First-principles data

When orthorhombic LaYNiRh (space group Amm2, no. 38) is calculated with DFT (r2SCAN), the N_5d(E_F) of La in states/(eV·La atom) is 0.63, the N_4f(E_F) of La in states/(eV·La atom) is 0.076, the N_4d(E_F) of Y in states/(eV·Y atom) is 0.61, the N_3d(E_F) of Ni in states/(eV·Ni atom) is 0.24 and the N_4d(E_F) of Rh in states/(eV·Rh atom) is 0.24.

We ran DFT (r2SCAN) on zavaritskite (bismuth oxide fluoride) and found that its avg. Bader charge (Bi) is 2.06 e, its avg. Bader charge (O) is -1.23 e and its avg. Bader charge (F) is -0.83 e.

When tetragonal W2Ga5 (space group P4/mbm, no. 127) is calculated with DFT (r2SCAN), the CIELAB lightness L* is 79, the color coordinate a* is -1, the CIE 1976 b* coordinate is 7 and the C* is 7.

When Sr2YAlTe5 (space group Cmc21) is calculated with r2SCAN+rVV10, the effective mass of electrons along the crystallographic a axis is 0.22 m_e, the electron effective mass along c is 0.64 m_e and the conduction-band effective mass along b is 1.9 m_e.